Calculated properties

HSE06 with spin-orbit coupling gives tetragonal Ag₂BeSiTe₄ (I-4) a theoretical bandgap of 1.50 eV.
r²SCAN predicts that hexagonal Hf₄Zr₆Ga₃Sb₃ (P-62m) has a total magnetic moment per atom of 0.00 μB/atom.